Simulation summary

tetragonal Mg3Ga2Si3N8 (space group P-4), neutral V_Mg (site 2 of 2), 32-site supercell; optPBE-vdW; net spin moment of the cell 2 μB; largest spin moment on one atom 0.318 μB
beta-InSe (space group P6_3/mmc), Ti_In, 1/16 substitution; LDA (remark: doubtful: the moment doesn't fit the electron count, so bands are partly filled on this k-mesh); net spin moment of the cell 0.875 μB; largest spin moment on one atom 0.769 μB
triclinic Y3MnAlPS6 (space group P1), well-separated dopants; r2SCAN (remark: not the ground state); net spin moment of the cell 8 μB; largest spin moment on one atom 3.835 μB; interaction energy of the pair (negative for attraction) -0.117 eV
monoclinic Mg3CdZn4S8 (space group Cm), neutral Cu_i, 32-site supercell; EV93 (remark: doubtful: the moment doesn't fit the electron count, so bands are partly filled on this k-mesh); net spin moment of the cell 0.752 μB; largest spin moment on one atom 0.121 μB
Y2C3N6 (space group C2/m), Ga substituting for C (site 1 of 2), 1 in 9; r2SCAN; net spin moment of the cell 1 μB; largest spin moment on one atom 0.289 μB
rhombohedral Cs3Rb2CuSb2 (space group R-3m), neutral V_Cs (next to 4 Cs, 3 Cu, 4 Rb and 3 Sb), 32-site supercell; r2SCAN+rVV10; net spin moment of the cell 1 μB; largest spin moment on one atom 0.050 μB
orthorhombic NaHF2 (space group Pnnm), neutral V_H, 32-site supercell; PBEsol; net spin moment of the cell 1 μB; largest spin moment on one atom 0.463 μB
monoclinic Mg2Zn3Se3Te2 (space group Cm), neutral V_Zn (site 3 of 3), 30-site supercell; HSE06 (remark: doubtful); net spin moment of the cell 0.000 μB
wurtzite GaN (space group P63mc), Cu substituting for Ga, 1 in 18; r2SCAN; net spin moment of the cell 2 μB; largest spin moment on one atom 0.727 μB
L12 CrPt3, Cu_Cr, 1/8 substitution; HSE12s (remark: doubtful); net spin moment of the cell 26.39 μB
triclinic Pb6SSe4Te (space group P1), neutral S_Pb (next to 6 Se), 36-site supercell; PBEsol (remark: doubtful: it relaxed to a cell whose proportions differ from the given one's by over 8%); net spin moment of the cell 0.667 μB; largest spin moment on one atom 0.193 μB
trigonal Cd3HgZn2S6 (space group P3m1), N_S (site 5 of 6), 1/18 substitution; WC (remark: doubtful); net spin moment of the cell 0.132 μB; largest spin moment on one atom 0.021 μB
rhombohedral Zn2GeO4, Bi_Ge, 1/6 substitution; r2SCAN+D3(BJ)-ATM; net spin moment of the cell 1 μB; largest spin moment on one atom 0.309 μB
SrCaNF (space group R3m), S substituting for F, 1 in 13; PBEsol; net spin moment of the cell 1 μB; largest spin moment on one atom 0.083 μB
tetragonal GaAlN2 (space group P4/nmm), neutral V_Al, 32-site supercell; PBEsol (remark: doubtful: the moment doesn't fit the electron count, so bands are partly filled on this k-mesh); net spin moment of the cell 1.948 μB; largest spin moment on one atom 0.342 μB
chalcopyrite CuAlS2 (space group I-42d), Ir substituting for Al, 1 in 8; HSE06; net spin moment of the cell 2 μB; largest spin moment on one atom 1.088 μB